First-principles data

monoclinic Sr2Ga2Al2TeS7 (Cm) by r²SCAN => lowest optical phonon frequency at Γ (imaginary shown as negative) 48.43 cm^-1, mean clamped-ion dielectric constant 4.746, mean long-wavelength refractive index 2.179
LiCd2AlS4 (I-42m) by r²SCAN => lowest optical phonon frequency at Γ (imaginary shown as negative) 67.70 cm^-1, mean clamped-ion dielectric constant 4.668, mean long-wavelength refractive index 2.161, refractive index difference n_e − n_o 0.019
hexagonal BaCu2 (P6/mmm), at the lattice parameters of BaAu2 by HSEsol => lowest optical phonon frequency at Γ (imaginary shown as negative) 62.09 cm^-1
tetragonal Li2RaSiSe4 (I-42m) by HISS => lowest optical phonon frequency at Γ (imaginary shown as negative) 58.60 cm^-1
chalcopyrite silver gallium telluride, -2.25% uniaxial deformation along [110] by PBEsol => lowest optical phonon frequency at Γ (imaginary shown as negative) 30.63 cm^-1
orthorhombic Fe3PtMn2 (Cmmm), at the lattice parameters of Fe3PtPd2 by PBEsol => lowest optical phonon frequency at Γ (imaginary shown as negative) 98.37 cm^-1
AgTlTe (P-6m2) by PBEsol => lowest optical phonon frequency at Γ (imaginary shown as negative) 14.79 cm^-1
tetragonal B2NP (P-4m2), at 6 gigapascals by PBEsol => lowest optical phonon frequency at Γ (imaginary shown as negative) 255.8 cm^-1, mean κ_lat (T = 300 K) 123.7 W/m·K, phonon thermal conductivity κ_ph in the plane normal to c at 300 K 134.4 W/m·K, c-axis lattice thermal conductivity at 300 K 102.5 W/m·K, orientation-averaged phonon thermal conductivity at 300 K for isotopically pure material 132.1 W/m·K
rhombohedral MgCd3S2Se2 (R3m) by HSE06 => lowest optical phonon frequency at Γ (imaginary shown as negative) 48.69 cm^-1
orthorhombic ScAlTa2O8 (Cmmm) by MACE-MPA-0 (machine-learned potential) => lowest optical phonon frequency at Γ (imaginary shown as negative) 37.46 cm^-1
cubic LiCu3TiSe4 (P-43m) by HSE06 => lowest optical phonon frequency at Γ (imaginary shown as negative) 65.74 cm^-1
tetragonal Sn3Si7 (I-4m2), -1.5% uniaxial deformation along [110] by PBEsol => lowest optical phonon frequency at Γ (imaginary shown as negative) 27.85 cm^-1
rhombohedral NaGeCl3 (R3c) by r²SCAN => lowest optical phonon frequency at Γ (imaginary shown as negative) 36.09 cm^-1, mean clamped-ion dielectric constant 2.712, mean long-wavelength refractive index 1.647, refractive index difference n_e − n_o -0.029
tetragonal Co2Ni3Ag (P4/mmm), -0.75% (001) biaxial strain by SevenNet-0 (machine-learned potential) => lowest optical phonon frequency at Γ (imaginary shown as negative) 64.61 cm^-1
monoclinic molybdenum diarsenide (C2/m), +1.6% biaxial strain in (001), no Poisson relaxation by PET-MAD-S 1.6 (machine-learned potential) => lowest optical phonon frequency at Γ (imaginary shown as negative) 136.0 cm^-1
Nb2Co (I4/mcm), +1.5% biaxial strain in the (110) plane by r²SCAN => lowest optical phonon frequency at Γ (imaginary shown as negative) 130.7 cm^-1
monoclinic Na2TeSOF4 (Cm) by r²SCAN => lowest optical phonon frequency at Γ (imaginary shown as negative) 40.01 cm^-1, mean clamped-ion dielectric constant 2.484, mean long-wavelength refractive index 1.576
Cu2Sb-type manganese aluminum germanide, at 15 gigapascals by PBEsol => lowest optical phonon frequency at Γ (imaginary shown as negative) 138.7 cm^-1
monoclinic Ta2AgPdAl2 (C2/m) by PBEsol => lowest optical phonon frequency at Γ (imaginary shown as negative) 53.10 cm^-1
anatase titania, +0.8% uniaxial deformation along [001] by Buckingham (force field) => lowest optical phonon frequency at Γ (imaginary shown as negative) 224.2 cm^-1
trigonal GaSiCN (P3m1) by r²SCAN => lowest optical phonon frequency at Γ (imaginary shown as negative) 204.4 cm^-1, mean κ_lat (T = 300 K) 203.8 W/m·K, phonon thermal conductivity κ_ph in the plane normal to c at 300 K 218.2 W/m·K, c-axis lattice thermal conductivity at 300 K 174.8 W/m·K, orientation-averaged phonon thermal conductivity at 300 K for isotopically pure material 221.7 W/m·K
cubic perovskite BaFeO3 by PBEsol => lowest optical phonon frequency at Γ (imaginary shown as negative) 170.7 cm^-1
Ga3B4P7 (I-4m2), -3% biaxial strain in the (100) plane by MACE-MPA-0 (machine-learned potential) => lowest optical phonon frequency at Γ (imaginary shown as negative) 67.63 cm^-1
Ni4SnSiO8 (F-43m), at 8 GPa by r²SCAN => lowest optical phonon frequency at Γ (imaginary shown as negative) 150.1 cm^-1